First-principles data

| crystal | symmetry | case | method | remark | change in the work of rigid separation from the pure host value, per carbon atom [eV] | critical stress σ<sub>c</sub> for rigid cleavage, estimated at the r²SCAN peak-stress opening [GPa] | relative change in cohesive strength vs. the pure crystal (estimated at the r2SCAN peak-stress separation) [%] |
|---|---|---|---|---|---|---|---|
| Al | No. 225 | brittle cleavage on a (111) plane containing an interstitial carbon layer, Γ_C = 3.63 nm⁻² (1 per 4 primitive 2D cells), cell charge q = 0, cleaved between atomic planes spaced by 2.30 Å | RPBE on rescaled r2SCAN geometries | not checked against measurements | 0.51 | 13.0 | 20.0 |